First-principles data

Compound & Space group & System & Functional & Result \\
\hline
LuYO₃ & P3m1, trigonal & - & GGA-PBE & unit cell dimension a 3.618 Å; c lattice constant 5.834 Å; mass per unit volume 7.833 g cm⁻³; average nearest-neighbor distance 2.246 Å; shortest nearest-neighbor distance 2.153 Å \\
SnGe₂Si₃N₈ & Pm, monoclinic & - & GGA-PBEsol & unit cell dimension a 7.790 Å; unit-cell edge length b 3.045 Å; c lattice constant 7.923 Å; interaxial angle β in the conventional cell 117.8 deg \\
GaAlPSb & P3m1, trigonal & - & GGA-PBEsol & unit cell dimension a 4.088 Å; c lattice constant 6.776 Å \\
InSc₂N₃ & P3m1, trigonal & oxygen-for-nitrogen substitution (O_N) (next to 4 Sc), 8.33% O & DFT-LDA & unit cell dimension a 3.448 Å; c lattice constant 8.321 Å; average of the 4 shortest interatomic distances from the doping site 2.109 Å; relative change in volume per atom 0.042 % \\
Hf₂ZrTiO₈ & P4̄2m, tetragonal & nitrogen-for-oxygen substitution (N_O) (4-fold site), 1 in 16 & GGA-PBE & unit cell dimension a 5.091 Å; c lattice constant 5.102 Å; average nearest-neighbor distance at the doped site 1.881 Å; relative change in volume per atom 0.681 % \\
LaNbInC & P6₃mc, hexagonal & aluminum-for-indium substitution (Al_In), 12.5% Al & GGA-PBE & unit cell dimension a 3.337 Å; c lattice constant 16.55 Å; average of the 15 shortest interatomic distances from the doping site 3.435 Å; relative change in volume per atom -0.811 % \\
SnSi₄C₅ & R3m, rhombohedral & - & GGA-PBE & unit cell dimension a 3.194 Å; c lattice constant 39.41 Å \\
KPtS₆I & P312, trigonal & - & GGA-PBEsol & unit cell dimension a 6.164 Å; c lattice constant 7.381 Å; mass per unit volume 3.785 g cm⁻³; average nearest-neighbor distance 2.459 Å; shortest nearest-neighbor distance 2.347 Å \\